compound	symmetry	case	method	remark	surface energy [J/m2]
NiAs-type NbS	P63/mmc	(11-20) surface, 8.1 Å film	DFT (PBEsol)	-	1.4
ruthenium cobalt silicide (RuCo4Si5)	P4/mmm, no. 123	(110) face, 8.0-Å-thick slab	PET-OMat-S (machine-learned potential)	-	0.9
aluminum telluride (Al2Te3)	Cc, no. 9	(010) face, 6.3-Å-thick slab	DFT (PBEsol)	-	0.3
Zr2MnCu intermetallic	P4/mmm, no. 123	(110) face, 6.8-Å-thick slab	r2SCAN meta-GGA	-	1.9
Mn3Ga4 intermetallic	R-3m, no. 166	(10-11) face, 10.6-Å-thick slab	PET-OMat-S (machine-learned potential)	-	1.3
monoclinic CeNbO4	-	(010) face, 5.6-Å-thick slab	HSE06 hybrid DFT	doubtful: it includes the strain energy of another functional's geometry	1.0
ordered In0.5Al0.5P	I-42d, no. 122	(110) face, 8.0-Å-thick slab	vdW-DF-cx	doubtful: it includes the strain energy of another functional's geometry	0.9
TiPdAu2 intermetallic	Pmmn, no. 59	(100) face, 9.4-Å-thick slab	TM	doubtful: it includes the strain energy of another functional's geometry	1.7
Ti5Fe4Ga intermetallic	P4/mmm, no. 123	(101) face, 5.7-Å-thick slab	r2SCAN meta-GGA	-	2.8
Ca2Cu4SiGe	P-3m1, no. 164	(10-10) face, 10.6-Å-thick slab	r²SCAN-L	doubtful: it includes the strain energy of another functional's geometry	1.3
strontium iridium germanide (SrIrGe3)	I4mm, no. 107	(100) face, 11.1-Å-thick slab	r2SCAN meta-GGA	-	0.9
Mn4Co3Ni intermetallic	P4/mmm, no. 123	(110) face, 8.0-Å-thick slab	DFT (PBEsol)	-	2.6
nickel tungsten oxide (NiWO4)	P2/c, no. 13	(010) face, 5.6-Å-thick slab	r2SCAN meta-GGA	not the ground state	1.0
Pt8PdAl2 intermetallic	C2/m, no. 12	(001) face, 11.9-Å-thick slab	r2SCAN meta-GGA	-	1.9
cobalt platinum nickel silicide (CoPtNiSi3)	R3m, no. 160	(11-20) face, 7.4-Å-thick slab	r2SCAN meta-GGA	doubtful: the cells may differ in a second way, such as a distortion that only some of them made, so their differences needn't come from the stated change	1.7
In4GaAs3Sb2	Cm	(010) surface, 6.6 Å film	r²SCAN+SOC	doubtful: it includes the strain energy of another functional's geometry	0.5